{"formula": "V_O with 2 added H near the a-La2O3/a-SiO2 interface", "case": "0.5 Å into the a-La2O3 from interface 1", "xc": "HSE06 hybrid DFT", "remark": "one site in one model; shallow levels aren't counted; the passivant doesn't stay bonded at the defect; includes a wider rearrangement of the stack; its depth differs with its charge", "most stable defect charge state with the Fermi energy at the amorphous La2O3 valence-band edge [e]": 4, "stable defect charge for the Fermi level at the bottom of the conduction band of amorphous La2O3 [e]": 0.00}